Experimentally, BaO (NaCl type, Fm-3m) has a formation enthalpy of -553.5 kJ/mol (298 K). r²SCAN predicts that tetragonal BaO (barium oxide) (P4_2/mnm) has a formation energy of -2.7 eV/atom.